Computed values

Q: What does HSE06 give for stannite Cu2HgSnSe4 (I-42m) (+0.5% uniaxial strain along [110])?
A: The computed Eg^dir is 0.308 eV.
In experiments on unstrained Cu2HgSnSe4 (tetragonal, I-42m), the band gap is 0.17 eV.

Task: estimate the HSE06 result for Al4NP3 (Amm2).
Answer: computed Eg^dir 0.354 eV